PbBe2(PO4)2 (space group P2_1/c) by r²SCAN → incompressibility 76 GPa